DFT results

Within HSE06+SOC, p-type carriers in Rb2Pd3S4 (Fmmm) is found to have a Seebeck coefficient α for a doping density of 1e+18/cm³ at 300 K of 675 uV/K, a Seebeck coefficient α for a doping density of 1e+19/cm³ at 300 K of 477 uV/K, a Seebeck coefficient α for a doping density of 1e+20/cm³ at 300 K of 282 uV/K and a Seebeck coefficient α for a doping density of 1e+21/cm³ at 300 K of 102 uV/K. Electrons in the conduction band of Ba2Sr2Bi2S (I4/mmm) was studied in HSE06+SOC, where its Seebeck coefficient α for a doping density of 1e+18/cm³ at 300 K equals -335 uV/K, its Seebeck coefficient α for a doping density of 1e+19/cm³ at 300 K equals -156 uV/K and its Seebeck coefficient α for a doping density of 1e+20/cm³ at 300 K equals -53 uV/K. Within r2SCAN+SOC, p-type carriers in LaAgSb2 (P4/nmm) (remark: The undoped crystal's own electrons and holes change the coefficient by 10 μV/K or more up to 10²¹ per cm³ at 300 K, up to 10²¹ at 600 K and up to 10²¹ at 900 K, and the second set's often at heavier doping and lower temperature too. Those values, of which some even have their sign reversed, hang on the overlap, and on giving electrons and holes the same relaxation time. r2SCAN can close a real gap) is found to have a Seebeck coefficient α for a doping density of 1e+18/cm³ at 300 K of -19 uV/K, a Seebeck coefficient α for a doping density of 1e+19/cm³ at 300 K of -19 uV/K, a Seebeck coefficient α for a doping density of 1e+20/cm³ at 300 K of -22 uV/K and a Seebeck coefficient α for a doping density of 1e+21/cm³ at 300 K of -34 uV/K. Within HSE06+SOC, p-type carriers in SrGeO4H2 (I-42d) (remark: The holes are so heavy that they may hop rather than move in bands, which the calculation assumes) is found to have a Seebeck coefficient α for a doping density of 1e+18/cm³ at 300 K of 783 uV/K, a Seebeck coefficient α for a doping density of 1e+19/cm³ at 300 K of 585 uV/K, a Seebeck coefficient α for a doping density of 1e+20/cm³ at 300 K of 387 uV/K and a Seebeck coefficient α for a doping density of 1e+21/cm³ at 300 K of 194 uV/K. Within r2SCAN+SOC, holes in PaCl5 (C2/c) is found to have a Seebeck coefficient α for a doping density of 1e+21/cm³ at 300 K of 102 uV/K. Within HSE06+SOC, p-type carriers in Ag2Ta4O11 (R-3c) is found to have a Seebeck coefficient α for a doping density of 1e+21/cm³ at 300 K of 146 uV/K. Electrons in the conduction band of CaPtGe2 (Immm) was studied in r2SCAN+SOC (remark: The undoped crystal's own electrons and holes change the coefficient by 10 μV/K or more up to 10²⁰ per cm³ at 300 K, up to 10²¹ at 600 K and up to 10²¹ at 900 K, and the second set's often at heavier doping and lower temperature too. Those values hang on the overlap, and on giving electrons and holes the same relaxation time. HSE06 gives these bands no gap), where its Seebeck coefficient α for a doping density of 1e+20/cm³ at 300 K equals -7 uV/K. Electrons in the conduction band of elpasolite K2NaScF6 was studied in HSE06+SOC, where its Seebeck coefficient α for a doping density of 1e+18/cm³ at 300 K equals -416 uV/K, its Seebeck coefficient α for a doping density of 1e+19/cm³ at 300 K equals -224 uV/K, its Seebeck coefficient α for a doping density of 1e+20/cm³ at 300 K equals -79 uV/K and its Seebeck coefficient α for a doping density of 1e+21/cm³ at 300 K equals -3 uV/K. Within r2SCAN+SOC, electrons in the conduction band of Ca5Ta4O15 (P-3c1) is found to have a Seebeck coefficient α for a doping density of 1e+18/cm³ at 300 K of -557 uV/K, a Seebeck coefficient α for a doping density of 1e+19/cm³ at 300 K of -360 uV/K, a Seebeck coefficient α for a doping density of 1e+20/cm³ at 300 K of -175 uV/K and a Seebeck coefficient α for a doping density of 1e+21/cm³ at 300 K of -105 uV/K. Within HSE06+SOC, p-type carriers in half-Heusler VCoSn (F-43m) is found to have a Seebeck coefficient α for a doping density of 1e+18/cm³ at 300 K of 736 uV/K, a Seebeck coefficient α for a doping density of 1e+19/cm³ at 300 K of 538 uV/K, a Seebeck coefficient α for a doping density of 1e+20/cm³ at 300 K of 342 uV/K and a Seebeck coefficient α for a doping density of 1e+21/cm³ at 300 K of 166 uV/K. Within HSE06+SOC, electrons in the conduction band of LaHBr2 (P63/mmc) is found to have a Seebeck coefficient α for a doping density of 1e+18/cm³ at 300 K of -498 uV/K, a Seebeck coefficient α for a doping density of 1e+19/cm³ at 300 K of -302 uV/K, a Seebeck coefficient α for a doping density of 1e+20/cm³ at 300 K of -134 uV/K and a Seebeck coefficient α for a doping density of 1e+21/cm³ at 300 K of -75 uV/K. Electrons in the conduction band of Sr2Zn2As3 (C2/m) was studied in r2SCAN+SOC (remark: The undoped crystal's own electrons and holes change the coefficient by 10 μV/K or more up to 10¹⁹ per cm³ at 600 K and up to 10²⁰ at 900 K, and the second set's often at heavier doping and lower temperature too. Those values hang on the gap, and on giving electrons and holes the same relaxation time. r2SCAN usually makes a gap too narrow. HSE06 gives these bands a gap of 0.65 eV), where its Seebeck coefficient α for a doping density of 1e+21/cm³ at 300 K equals -6 uV/K. Within HSE06+SOC, p-type carriers in KH3F4 (R-3c) (remark: The holes are so heavy that they may hop rather than move in bands, which the calculation assumes) is found to have a Seebeck coefficient α for a doping density of 1e+18/cm³ at 300 K of 872 uV/K, a Seebeck coefficient α for a doping density of 1e+19/cm³ at 300 K of 674 uV/K, a Seebeck coefficient α for a doping density of 1e+20/cm³ at 300 K of 475 uV/K and a Seebeck coefficient α for a doping density of 1e+21/cm³ at 300 K of 278 uV/K. Within HSE06+SOC, electrons in the conduction band of YNb3S6 (P63/mcm) is found to have a Seebeck coefficient α for a doping density of 1e+21/cm³ at 300 K of -37 uV/K. Electrons in the conduction band of tetragonal palladous oxide was studied in HSE06+SOC, where its Seebeck coefficient α for a doping density of 1e+18/cm³ at 300 K equals -545 uV/K, its Seebeck coefficient α for a doping density of 1e+19/cm³ at 300 K equals -348 uV/K, its Seebeck coefficient α for a doping density of 1e+20/cm³ at 300 K equals -162 uV/K and its Seebeck coefficient α for a doping density of 1e+21/cm³ at 300 K equals -41 uV/K. Within HSE06+SOC, electrons in the conduction band of LaGaOSe2 (Pca21) is found to have a Seebeck coefficient α for a doping density of 1e+21/cm³ at 300 K of -26 uV/K. Within HSE06+SOC, electrons in Ba3BiN (P63/mmc) is found to have a Seebeck coefficient α for a doping density of 1e+18/cm³ at 300 K of -418 uV/K, a Seebeck coefficient α for a doping density of 1e+19/cm³ at 300 K of -240 uV/K, a Seebeck coefficient α for a doping density of 1e+20/cm³ at 300 K of -111 uV/K and a Seebeck coefficient α for a doping density of 1e+21/cm³ at 300 K of -52 uV/K. Within r2SCAN+SOC, holes in Pb3SnTe4 (Pm-3m) (remark: The undoped crystal's own electrons and holes change the coefficient by 10 μV/K or more up to 10¹⁹ per cm³ at 300 K, up to 10²⁰ at 600 K and up to 10²⁰ at 900 K, and the second set's often at heavier doping and lower temperature too. Those values, of which some even have their sign reversed, hang on the overlap, and on giving electrons and holes the same relaxation time. r2SCAN can close a real gap. HSE06 gives these bands no gap) is found to have a Seebeck coefficient α for a doping density of 1e+18/cm³ at 300 K of 9 uV/K. Within HSE06+SOC, p-type carriers in diyttrium trisulfide (Pnma) is found to have a Seebeck coefficient α for a doping density of 1e+21/cm³ at 300 K of 30 uV/K. Within r2SCAN+SOC, holes in Sb3SeS3 (P-1) (remark: The undoped crystal's own electrons and holes change the coefficient by 10 μV/K or more up to 10²¹ per cm³ at 300 K, up to 10²¹ at 600 K and up to 10²¹ at 900 K, and the second set's often at heavier doping and lower temperature too. Those values, of which some even have their sign reversed, hang on the overlap, and on giving electrons and holes the same relaxation time. r2SCAN can close a real gap. HSE06 gives these bands no gap) is found to have a Seebeck coefficient α for a doping density of 1e+21/cm³ at 300 K of -4 uV/K. Electrons in the conduction band of NbNiTe5 (Cmcm) was studied in HSE06+SOC, where its Seebeck coefficient α for a doping density of 1e+18/cm³ at 300 K equals 0 uV/K, its Seebeck coefficient α for a doping density of 1e+19/cm³ at 300 K equals 0 uV/K, its Seebeck coefficient α for a doping density of 1e+20/cm³ at 300 K equals 0 uV/K and its Seebeck coefficient α for a doping density of 1e+21/cm³ at 300 K equals 2 uV/K. Within r2SCAN+SOC, electrons in the conduction band of GeSiS3 (P21/c) is found to have a Seebeck coefficient α for a doping density of 1e+21/cm³ at 300 K of -19 uV/K. Electrons in the conduction band of ordered BaSe0.75S0.25 (R-3m) was studied in r2SCAN+SOC, where its Seebeck coefficient α for a doping density of 1e+21/cm³ at 300 K equals -26 uV/K. Within HSE06+SOC, p-type carriers in MgNiF6 (R-3) (remark: The holes are so heavy that they may hop rather than move in bands, which the calculation assumes) is found to have a Seebeck coefficient α for a doping density of 1e+18/cm³ at 300 K of 862 uV/K, a Seebeck coefficient α for a doping density of 1e+19/cm³ at 300 K of 663 uV/K, a Seebeck coefficient α for a doping density of 1e+20/cm³ at 300 K of 465 uV/K and a Seebeck coefficient α for a doping density of 1e+21/cm³ at 300 K of 265 uV/K.